Relaxed structures from a DFT study of the ligand transfer F* + SiCl4 → Cl* + SiFCl3, which hands Cl to a top Zr atom (originally bonded to 6 F; already with 2 Cl in place of as many F) on β-ZrF4(100)

They can include metastable forms and reference structures, such as a clean host or a free molecule. Learned potentials proposed many of the starting structures, and made any amorphous part.

A slab (Cl6F126SiZr32), relaxed in r2SCAN+rVV10 with the first 54 atoms held:
165
Lattice="12.5928 0 0 3.1541 12.1914 0 0 0 30" pbc="T T F"
F 8.293 0.229 6.013
F 3.203 1.425 6
F 3.574 6.325 6.014
F 11.076 7.521 6
F 10.513 4.226 6.604
F 6.764 6.041 6.618
F 5.794 10.322 6.604
F 14.638 12.137 6.618
F 1.495 4.386 6.896
F 9.369 10.482 6.896
F 5.878 0.895 7.079
F 13.751 6.991 7.079
F 4.005 3.724 7.285
F 11.879 9.819 7.285
Zr 4.113 1.719 7.613
Zr 2.83 5.574 7.57
Zr 11.987 7.815 7.613
Zr 10.704 11.67 7.57
F 10.845 2.102 8.087
F 6.126 8.197 8.088
F 8.74 5.354 8.188
F 4.021 11.45 8.188
F 11.486 5.972 8.32
F 6.767 12.068 8.32
F 4.787 5.819 8.4
F 12.66 11.915 8.4
Zr 11.532 0.152 8.48
Zr 10.416 4.125 8.471
Zr 6.812 6.248 8.48
Zr 5.697 10.221 8.471
F 7.436 0.999 9.049
F 2.662 2.151 9
F 2.717 7.094 9.049
F 10.536 8.247 9.001
F 0.376 1.393 9.327
F 5.309 2.244 9.284
F 8.855 3.015 9.265
F 12.305 3.808 9.312
F 6.688 4.335 9.289
F 8.249 7.488 9.327
F 13.182 8.34 9.285
F 4.135 9.111 9.265
F 7.586 9.904 9.312
F 14.561 10.431 9.289
F 2.225 4.56 9.396
F 10.1 10.656 9.396
F 10.72 0.757 10.428
Zr 7.088 2.545 10.386
Zr 1.327 2.974 10.4
F 10.132 5.055 10.414
F 6.001 6.853 10.428
Zr 2.369 8.641 10.386
Zr 9.201 9.069 10.4
F 5.413 11.15 10.414
F 6.198 0.956 11.439
F 1.832 1.196 11.44
F 9.709 7.282 11.449
F 8.637 1.644 11.503
F 12.275 2.461 11.55
F 3.1 3.344 11.485
F 5.618 3.473 11.547
F 8.026 4.051 11.476
F 14.088 7.053 11.451
F 3.924 7.741 11.481
F 10.96 9.434 11.497
F 13.493 9.583 11.545
F 3.307 10.152 11.461
F 8.666 10.741 11.532
F 13.403 4.637 11.561
F 7.571 8.549 11.57
Zr 9.387 5.392 12.346
Zr 4.661 11.486 12.339
F 12.206 0.098 12.371
Zr 10.61 1.468 12.366
F 10.287 3.49 12.379
F 7.499 6.189 12.378
Zr 5.888 7.563 12.372
F 5.579 9.584 12.372
F 5.098 5.683 12.747
F 11.393 5.68 12.784
F 6.668 11.781 12.769
F 12.953 11.796 12.762
F 2.703 5.199 13.128
F 12.481 7.883 13.144
F 10.555 11.257 13.135
F 4.61 1.792 13.186
Zr 4.295 3.82 13.16
Zr 13.408 5.999 13.177
Zr 12.184 9.912 13.17
Zr 8.676 12.072 13.154
F 1.51 0.673 13.937
F 6.924 1.258 13.925
F 9.324 1.82 14.014
F 11.82 1.916 14.048
F 2.64 2.862 14.011
F 6.24 3.661 14.032
F 9.392 6.746 13.969
F 2.165 7.361 14.009
F 4.567 7.89 13.958
F 8.373 10.116 14.02
F 3.93 10.44 14.018
F 13.089 4.085 14.074
F 8.658 4.326 14.067
F 7.091 7.953 14.089
F 10.555 8.914 14.056
F 14.108 9.752 14.053
F 4.889 0.146 15.094
Zr 0.989 2.307 15.132
Zr 7.778 2.71 15.087
F 4.178 4.594 15.105
F 12.709 6.314 15.134
Zr 8.868 8.404 15.136
Zr 3.118 8.854 15.15
F 12.039 10.68 15.094
F 12.745 0.682 16.125
F 4.912 9.212 16.107
F 8.229 0.939 16.184
F 2.641 1.453 16.153
F 6.032 2.183 16.156
F 8.111 6.741 16.207
F 3.484 7.026 16.183
F 9.786 9.968 16.25
F 9.469 3.138 16.301
F 1.878 3.891 16.26
F 10.5 7.515 16.265
F 13.946 8.355 16.252
F 12.14 3.09 16.457
F 7.297 4.232 16.47
F 7.467 9.141 16.472
F 2.727 10.387 16.468
Zr 3.34 5.131 17.042
Zr 11.261 11.227 17.049
Zr 4.491 1.097 17.061
Zr 12.406 7.265 17.065
F 13.29 11.644 17.147
F 5.39 5.765 17.169
F 6.728 11.466 17.208
F 4.107 3.199 17.331
F 11.539 5.332 17.289
F 14.094 6.066 17.434
F 11.955 9.281 17.391
F 9.384 12.142 17.379
Zr 10.728 3.565 17.888
Zr 7.276 5.746 17.867
Zr 15.262 11.95 17.944
Zr 6.014 9.547 17.965
F 10.875 1.545 18.087
F 9.19 5.043 18.185
F 4.46 10.909 18.175
F 7.168 7.641 18.464
F 4.689 8.309 18.576
F 4.503 1.177 18.934
F 3.483 5.203 18.908
F 12.217 7.22 18.936
F 11.305 11.337 18.928
Cl 0.953 1.461 18.956
Cl 8.237 2.364 19.05
F 6.715 5.005 19.506
F 6.88 10.09 19.549
F 11.166 3.787 19.698
Cl 14.48 10.776 19.812
Si 8.221 2.34 21.147
Cl 9.589 0.992 21.713
Cl 6.36 1.81 21.65
Cl 8.7 4.169 21.818

A slab (Cl6F126SiZr32), relaxed in r2SCAN+rVV10 with the first 54 atoms held:
165
Lattice="12.5928 0 0 3.1541 12.1914 0 0 0 30" pbc="T T F"
F 8.293 0.229 6.013
F 3.203 1.425 6
F 3.574 6.325 6.014
F 11.076 7.521 6
F 10.513 4.226 6.604
F 6.764 6.041 6.618
F 5.794 10.322 6.604
F 14.638 12.137 6.618
F 1.495 4.386 6.896
F 9.369 10.482 6.896
F 5.878 0.895 7.079
F 13.751 6.991 7.079
F 4.005 3.724 7.285
F 11.879 9.819 7.285
Zr 4.113 1.719 7.613
Zr 2.83 5.574 7.57
Zr 11.987 7.815 7.613
Zr 10.704 11.67 7.57
F 10.845 2.102 8.087
F 6.126 8.197 8.088
F 8.74 5.354 8.188
F 4.021 11.45 8.188
F 11.486 5.972 8.32
F 6.767 12.068 8.32
F 4.787 5.819 8.4
F 12.66 11.915 8.4
Zr 11.532 0.152 8.48
Zr 10.416 4.125 8.471
Zr 6.812 6.248 8.48
Zr 5.697 10.221 8.471
F 7.436 0.999 9.049
F 2.662 2.151 9
F 2.717 7.094 9.049
F 10.536 8.247 9.001
F 0.376 1.393 9.327
F 5.309 2.244 9.284
F 8.855 3.015 9.265
F 12.305 3.808 9.312
F 6.688 4.335 9.289
F 8.249 7.488 9.327
F 13.182 8.34 9.285
F 4.135 9.111 9.265
F 7.586 9.904 9.312
F 14.561 10.431 9.289
F 2.225 4.56 9.396
F 10.1 10.656 9.396
F 10.72 0.757 10.428
Zr 7.088 2.545 10.386
Zr 1.327 2.974 10.4
F 10.132 5.055 10.414
F 6.001 6.853 10.428
Zr 2.369 8.641 10.386
Zr 9.201 9.069 10.4
F 5.413 11.15 10.414
F 6.206 0.952 11.434
F 1.831 1.196 11.439
F 8.634 1.644 11.509
F 12.269 2.468 11.537
F 3.094 3.339 11.498
F 5.621 3.479 11.548
F 8.027 4.052 11.476
F 13.399 4.653 11.542
F 14.086 7.066 11.464
F 9.706 7.282 11.451
F 3.925 7.733 11.479
F 10.964 9.427 11.496
F 3.312 10.139 11.466
F 8.668 10.738 11.531
F 7.567 8.552 11.57
F 13.493 9.582 11.556
F 12.211 0.092 12.342
Zr 9.385 5.39 12.349
Zr 4.661 11.486 12.341
Zr 10.609 1.466 12.362
F 10.284 3.49 12.384
F 7.498 6.191 12.374
Zr 5.886 7.564 12.37
F 5.578 9.586 12.384
F 5.107 5.685 12.757
F 11.391 5.684 12.79
F 6.672 11.782 12.761
F 12.961 11.795 12.782
F 2.707 5.198 13.111
F 10.559 11.26 13.121
Zr 8.68 12.077 13.145
F 4.617 1.791 13.157
Zr 4.302 3.823 13.166
Zr 13.41 5.993 13.177
F 12.485 7.882 13.18
Zr 12.178 9.908 13.175
F 1.52 0.68 13.932
F 6.932 1.253 13.945
F 9.336 1.825 14.034
F 11.834 1.894 14.001
F 13.118 4.061 14.014
F 9.375 6.738 13.974
F 2.165 7.341 14.04
F 4.554 7.895 13.959
F 10.534 8.914 14.047
F 8.368 10.131 14.03
F 3.916 10.449 14.026
F 2.684 2.86 14.06
F 6.229 3.641 14.055
F 8.65 4.318 14.071
F 7.083 7.95 14.093
F 14.108 9.751 14.073
F 4.877 0.18 15.078
Zr 0.98 2.316 15.122
Zr 7.795 2.707 15.114
F 4.172 4.639 15.103
F 12.717 6.262 15.148
Zr 8.853 8.402 15.14
F 12.015 10.666 15.095
Zr 3.113 8.851 15.159
F 12.692 0.68 16.082
F 4.926 9.238 16.086
F 8.255 0.904 16.201
F 2.592 1.443 16.19
F 6.071 2.168 16.195
F 8.128 6.759 16.246
F 3.511 7.054 16.223
F 10.51 7.475 16.249
F 13.927 8.357 16.25
F 12.025 3.119 16.253
F 1.844 3.905 16.26
F 9.767 9.952 16.258
F 9.435 3.156 16.366
F 7.263 4.265 16.451
F 7.457 9.144 16.47
F 2.767 10.358 16.538
Zr 4.479 1.101 17.029
Zr 3.333 5.128 17.042
Zr 12.403 7.245 17.072
Zr 11.228 11.203 17.055
F 6.724 11.457 17.104
F 5.37 5.716 17.245
F 13.295 11.472 17.158
F 4.105 3.185 17.282
F 11.621 5.285 17.409
F 14.118 6.089 17.44
F 11.908 9.249 17.386
F 9.355 12.127 17.393
F 10.606 1.457 17.942
Zr 10.795 3.491 17.913
Zr 7.293 5.742 17.881
Zr 5.965 9.636 17.937
Zr 15.185 12.006 17.894
F 9.193 4.999 18.157
F 4.486 11.21 18.16
F 6.954 7.656 18.397
F 4.51 8.605 18.618
Cl 0.574 1.978 18.728
F 4.333 1.123 18.898
F 3.437 5.117 18.914
F 12.257 7.248 18.948
F 11.3 11.305 18.93
Cl 7.925 2.32 19.109
F 6.912 10.149 19.486
F 6.797 5.134 19.593
F 10.849 3.681 19.779
Cl 14.583 11.113 19.961
Si 7.777 2.277 21.185
Cl 5.827 2.094 21.614
Cl 8.833 0.688 21.809
Cl 8.539 3.968 21.954

A slab (Cl6F126SiZr32), relaxed in r2SCAN+rVV10 with the first 54 atoms held:
165
Lattice="12.5928 0 0 3.1541 12.1914 0 0 0 30" pbc="T T F"
F 8.293 0.229 6.013
F 3.203 1.425 6
F 3.574 6.325 6.014
F 11.076 7.521 6
F 10.513 4.226 6.604
F 6.764 6.041 6.618
F 5.794 10.322 6.604
F 14.638 12.137 6.617
F 1.495 4.386 6.896
F 9.369 10.482 6.896
F 5.878 0.895 7.079
F 13.751 6.991 7.079
F 4.005 3.724 7.285
F 11.879 9.819 7.285
Zr 4.113 1.719 7.613
Zr 2.83 5.574 7.57
Zr 11.987 7.815 7.613
Zr 10.704 11.67 7.57
F 10.845 2.102 8.087
F 6.126 8.197 8.088
F 8.74 5.354 8.188
F 4.021 11.45 8.188
F 11.486 5.972 8.32
F 6.767 12.068 8.32
F 4.787 5.819 8.4
F 12.66 11.915 8.4
Zr 11.532 0.152 8.48
Zr 10.416 4.125 8.471
Zr 6.812 6.248 8.48
Zr 5.697 10.221 8.471
F 7.436 0.999 9.049
F 2.662 2.151 9
F 2.717 7.094 9.049
F 10.536 8.247 9.001
F 0.376 1.393 9.327
F 5.309 2.244 9.284
F 8.855 3.015 9.265
F 12.305 3.808 9.312
F 6.688 4.335 9.289
F 8.249 7.488 9.327
F 13.182 8.34 9.285
F 4.135 9.111 9.265
F 7.586 9.904 9.312
F 14.561 10.431 9.289
F 2.225 4.56 9.396
F 10.1 10.656 9.396
F 10.72 0.757 10.428
Zr 7.088 2.545 10.386
Zr 1.327 2.974 10.4
F 10.132 5.055 10.414
F 6.001 6.853 10.428
Zr 2.369 8.641 10.386
Zr 9.201 9.069 10.4
F 5.413 11.15 10.414
F 6.212 0.949 11.434
F 1.832 1.196 11.439
F 8.634 1.646 11.511
F 12.271 2.468 11.535
F 3.089 3.341 11.504
F 5.619 3.483 11.542
F 8.026 4.053 11.475
F 13.4 4.66 11.536
F 14.083 7.07 11.469
F 9.705 7.281 11.452
F 3.926 7.73 11.478
F 10.966 9.424 11.495
F 3.313 10.135 11.467
F 8.665 10.734 11.536
F 7.566 8.551 11.569
F 13.493 9.581 11.559
F 12.212 0.088 12.331
Zr 9.386 5.389 12.35
Zr 4.66 11.487 12.339
Zr 10.609 1.465 12.36
F 10.287 3.489 12.381
F 7.498 6.192 12.38
Zr 5.886 7.565 12.37
F 5.577 9.586 12.383
F 5.11 5.686 12.756
F 11.393 5.684 12.795
F 6.67 11.779 12.761
F 12.961 11.794 12.784
F 4.616 1.79 13.134
F 2.71 5.2 13.116
F 10.557 11.258 13.114
Zr 8.676 12.077 13.145
Zr 4.305 3.825 13.165
Zr 13.412 5.994 13.18
F 12.484 7.883 13.195
Zr 12.175 9.907 13.175
F 1.521 0.682 13.932
F 6.927 1.242 13.956
F 9.337 1.823 14.037
F 11.838 1.879 13.99
F 6.227 3.624 14.047
F 13.129 4.051 13.988
F 9.377 6.737 13.976
F 2.168 7.349 14.041
F 4.558 7.899 13.961
F 10.52 8.914 14.042
F 3.916 10.452 14.028
F 2.705 2.858 14.081
F 8.655 4.311 14.068
F 7.086 7.962 14.094
F 14.107 9.759 14.079
F 8.364 10.145 14.056
F 4.853 0.204 15.072
Zr 0.981 2.321 15.116
Zr 7.795 2.702 15.113
F 4.185 4.655 15.101
Zr 8.852 8.397 15.147
F 12 10.657 15.095
F 12.736 6.249 15.159
Zr 3.115 8.857 15.161
F 12.685 0.696 16.094
F 4.934 9.247 16.088
F 8.254 0.893 16.197
F 2.568 1.448 16.212
F 6.09 2.167 16.223
F 12.003 3.14 16.181
F 1.834 3.929 16.249
F 8.133 6.752 16.234
F 3.515 7.066 16.225
F 10.53 7.463 16.248
F 13.918 8.374 16.249
F 9.763 9.93 16.276
F 9.414 3.141 16.395
F 7.252 4.295 16.391
F 7.454 9.118 16.511
F 2.783 10.355 16.558
Zr 4.47 1.102 17.028
Zr 3.334 5.131 17.041
Zr 12.413 7.251 17.084
Zr 11.223 11.204 17.054
F 13.305 11.447 17.125
F 6.693 11.458 17.094
F 4.101 3.181 17.25
F 5.361 5.724 17.284
F 11.9 9.259 17.421
F 9.337 12.112 17.38
F 11.695 5.274 17.459
F 14.141 6.124 17.459
F 10.552 1.455 17.904
Zr 10.82 3.487 17.894
Zr 7.306 5.713 17.872
Zr 5.961 9.643 17.946
Zr 15.155 12.018 17.891
F 9.235 5.019 18.079
F 4.46 11.218 18.209
F 6.959 7.592 18.46
F 4.517 8.586 18.614
Cl 13.093 2.089 18.699
F 4.317 1.119 18.893
F 3.404 5.053 18.911
F 11.341 11.439 18.911
F 12.25 7.266 18.96
F 6.925 4.675 19.396
F 6.974 10.13 19.457
F 10.6 3.544 19.754
Cl 14.506 11.289 19.994
Cl 2.182 7.654 20.773
Cl 5.238 6.476 21.274
Cl 4.619 9.679 21.784
Si 3.851 7.811 21.903
Cl 3.381 7.41 23.828
